Simulation summary

CoFe$_{2}$Pd$_{3}$ [P4/mmm] was studied in PET-OMat-S (machine-learned potential) (remark: without LO-TO splitting), where its highest Γ-point phonon frequency equals 236 cm-1.